With transition-state theory on r2SCAN+rVV10, we obtain for one CH4 molecule in SiO2 (amorphous, densified) (at one cell's bottleneck, in a ring of 7 Si and 7 O atoms, centred 1.84 Å from the nearest atom of the undisturbed glass, closest contact H to O 1.82 Å) (remark: not checked against measurements; the glass is a bond-switching model; uncertain by an order of magnitude or more; a real film may be far more permeable) a decimal logarithm of the permeability P (mol m⁻¹ s⁻¹ Pa⁻¹) of that simulation cell in the dilute-gas limit at 25 °C of -67.2, a decimal logarithm of the permeability P (mol m⁻¹ s⁻¹ Pa⁻¹) of that simulation cell in the dilute-gas limit at 200 °C of -48.2, a decimal logarithm of the permeability P (mol m⁻¹ s⁻¹ Pa⁻¹) of that simulation cell in the dilute-gas limit at 400 °C of -38.5 and a decimal logarithm of the permeability P (mol m⁻¹ s⁻¹ Pa⁻¹) of that simulation cell in the dilute-gas limit at 900 °C of -28.6.